DFT results

NaMgAs (P4/nmm), -1% uniaxial strain along [100] | GW (G₀W₀@PBE) | calculated lowest direct bandgap 1.851 eV
ordered Ge$_{0.5}$Si$_{0.5}$O$_2$ (P$\bar{6}$m2), under 8 GPa pressure | PBE0 | calculated lowest direct bandgap 7.458 eV
BaZn2PAs (P4mm) | hybrid DFT (HSE06) | calculated lowest direct bandgap 0.714 eV
perovskite KMgF$_3$, ε$_{biax}$ = +1% in the (001) plane | GW (G₀W₀@LDA) | calculated lowest direct bandgap 11.87 eV